Calculated properties

Calculations on Mg2RuO4 [P4122] with r2SCAN shifted to the HSE06 gap yield a theoretical absorption onset energy minus bandgap of 0.02 eV, a direct optical absorption onset E_onset at 10 μm⁻¹ of 1.18 eV, an α_direct at λ = 589 nm of 3.6 per μm and an ideal solar cell efficiency for a 0.5 μm thick absorber with direct absorption only of 32.0 %.
Calculations on TaNb3Ga2C2 [P3m1] with r²SCAN yield a mean Bader atomic volume of tantalum of 13.8 Å^3, a mean Bader atomic volume of niobium of 13.7 Å^3, a mean Bader atomic volume of gallium of 19.0 Å^3 and a mean Bader atomic volume of carbon of 11.1 Å^3.